Calculated properties

According to r2SCAN+rVV10, Sc- and W-codoped o-ZrO$_{2}$ (Pca2₁), Sc at 12.5% and W at 6.25% of the cation sublattice (fully relaxed Zr$_{26}$Sc$_{4}$W$_{2}$O$_{64}$ supercell, one special quasi-random structure) has a density of 6.086 g/cm³ and an effective polar phonon frequency of 300 cm-1.
At the PBEsol level, randomly placed V atoms on Ru sites in Ru (space group P63/mmc) (3.1 per 100 lattice sites) shows a density of 12.5 g/cm³ and a volume change from the perfect crystal with as many sites (uncertain by 0.5 points or more) of -0.1 %.
At the PBEsol level, Ru$_{35}$Ta$_{65}$ as a non-crystalline solid (prepared by the melt-quenching technique) (remark: a learned potential made the glass) shows a density of 15.4 g/cm³.
At the rev-vdW-DF2 level, solid Zr(C11H19O4)2(NMe2)2 (C11H19O4 has SMILES CC(C)(C)OC(=O)C=C([O-])OC(C)(C)C) (hypothetical molecular crystal built by substitution into the Ti analogue's structure, P$\bar{1}$, 4 f.u. per primitive cell) shows a density of 1.226 g/cm³.